## In2Mg3Sc3 (space group R3m, no. 160)
r²SCAN+rVV10 results
bulk modulus B: 61 GPa

## VMg4O5 (space group R-3m, no. 166)
HSE06 hybrid DFT results
calculated energy gap: 3.24 eV